First-principles data

Within revPBE+D3(BJ), Rb5AgSe3 in P-62m (remark: doubtful: it includes the strain energy of another functional's geometry) is found to have a formation enthalpy of -0.79 eV atom⁻¹.
LuGa3Te4 in I422 was studied in r²SCAN+rVV10, where its density of states within about 0.2 eV of the Fermi energy equals 0.328 states/eV per atom.
Within PBEsol, Li2NbOsS6 in R-3 (at 6 GPa) is found to have a density of states within about 0.2 eV of the Fermi energy of 0.664 states/eV per atom.
RbAg4In6 in P-6m2 (at 2 GPa) was studied in PBEsol, where its volume per atom equals 22.5 A^3/atom.
Sr3Co2O5F2 in I4/mmm was studied in PBE+U, where its formation enthalpy equals -2.62 eV atom⁻¹.
NaLaTi2O6 in P4/mmm (+2.25% shear strain between [110] and [001]) was studied in PBEsol (remark: doubtful), where its hole conductivity effective mass (directional harmonic mean) equals 1.216 m₀.
Within r2SCAN, silicon carbide (SiC) in Iba2 is found to have a D_calc of 3.309 g/cm^3, an average nearest-neighbor distance of 1.758 angstrom, a unit-cell parameter a of 5.402 angstrom, a unit-cell edge length b of 5.520 angstrom, a cell length c of 5.398 angstrom and a C-site bond length averaged over the 4 nearest neighbours of 1.863 angstrom. As measured, SiC (6H, P63mc) has a density of 3.21 g/cm³ (calculated from cell, X-ray).
Within r2SCAN, LiIrZn2 in Fm-3m is found to have a volume per atom of 13.4 A^3/atom.
Within vdW-DF2, SrCaScTcO6 in F-43m (remark: doubtful: it includes the strain energy of another functional's geometry) is found to have a formation enthalpy of -2.92 eV atom⁻¹.
Ca2TiPtO6 in C2/m was studied in PBEsol, where its volume per atom equals 11.1 A^3/atom.
Within LAK, PdNiSi2 in Pmn21 (remark: doubtful: it includes the strain energy of another functional's geometry) is found to have a formation enthalpy of -0.26 eV atom⁻¹.
Rb3Cl2I in P-6m2 was studied in PBE, where its computed E_g equals 3.63 eV.
Within AM05, CoAlO3 in R-3 (at 3 GPa) is found to have an effective mass of electrons of 1.68 m₀.
Ta5Ge3 in I4/mcm was studied in PET-OMat-S (machine-learned potential), where its volume per atom equals 16.8 A^3/atom.
CaHgOS in P63mc (-0.8% biaxial strain in the (0001) plane) was studied in LDA, where its volume per atom equals 18.8 A^3/atom.
Gd2AuSn4 in P-4m2 (+2.4% uniaxial strain along [100]) was studied in PBE, where its magnetic moment equals 2.00 μB per atom.